Calculations on AsHgO4Rb (space group I-4, No. 82) with DFT-HSE06 yield a calculated energy gap of 3.28 eV.

Calculations on NaLu2HF6 (space group P3) with DFT-HSE06 yield a calculated energy gap of 5.93 eV.